amorphous oxide of Ga and Zn in the atomic ratio 5:1, O atom (bonded to 2 Ga and 1 Zn; to 2 Ga and 2 Zn without the defect; 1.88 Å from the defect) at an O vacancy holding two H (charge +2; as one H on metal and a hydroxyl; the missing O was bonded to 3 Ga; nearest metals Ga at 1.8 Å, Ga at 2.0 Å, Ga at 2.2 Å, Ga at 3.1 Å and Zn at 3.6 Å) / LAK on r2SCAN geometries (remark: such values missed their lab check; a learned potential made the glass) / ¹⁷O quadrupolar coupling constant C_Q: 5.24 MHz
tantalum trialuminide (No. 139), D0₂₂, ideal tension in [111], relaxed transverse and shear stresses / r²SCAN / true tensile stress at 1% strain: 2.73 GPa / true tensile stress at 2.5% strain: 6.45 GPa / true tensile stress at 5% strain: 11.8 GPa / true tensile stress at 7.5% strain: 16.2 GPa / true tensile stress at 10% strain: 19.4 GPa / true tensile stress at 12.5% strain: 21.2 GPa
HfAl<sub>2</sub>O<sub>5</sub> (amorphous), reaction Hf-O + HCl → Hf-Cl + H-O of one molecule with one Hf-O bond, 3 typical bonds, averaged / r2SCAN on r2SCAN+rVV10 geometries (remark: the same calculation in r2SCAN+rVV10 missed its lab check on reaction energies; a learned potential made the glass; the search is unsure in glasses with a metal; many such bonds gave no path; at some sites the attacked bond doesn't fully break) / product-state energy with the free molecule plus empty glass as the zero of energy (negative = more stable): 2.00 eV
Si<sub>0.5</sub>Ge<sub>0.5</sub>(100) (2×1), H-capped on every dimer atom, with 4.9 nm⁻² of the H exchanged for Cl, recoil ejection of GeCl from the surface, GeCl pushed outward along the surface normal as a whole, 2 Ge-Ge and 1 Ge-Si bonds to the substrate, Ge 2.06 Å under the highest atom, 1.22 nm² surface cell, 0 K / r2SCAN molecular dynamics (remark: not checked against measurements) / estimated outward kinetic energy E<sub>k</sub> retained by GeCl after ejection by a recoil of 7.038 eV: 0.20 eV / estimated outward kinetic energy E<sub>k</sub> retained by GeCl after ejection by a recoil of 7.425 eV: 0.62 eV